Simulation summary

Formula	System	Theory	Remark	FS energy w.r.t. neutral site + H atom at infinite separation [eV]
V_O near the orthorhombic HfO$_2$(100)/amorphous SiO$_2$ interface	5.0 Å into the amorphous SiO2 from interface 1, total charge 0, reaction: Si-Si + a free H atom → Si• + H-Si, or a bridge of H	HSE06 hybrid DFT	one path at one site in one model; an end point may not be fully relaxed; may include a change elsewhere in the stack; the path dips below its end; not checked against measurements	-1.23
O vacancy near the interface of SiO$_2$ deposited on the polar faces of GaN	3.0 Å into the amorphous SiO2 from interface 1, the Ga face, (0001), of GaN against SiO2, total charge 0, reaction: among the atoms of Si-Si + a free H atom, a step that breaks Ga-O and forms Si-H	r2SCAN meta-GGA	one path at one site in one model; not checked against measurements	-1.87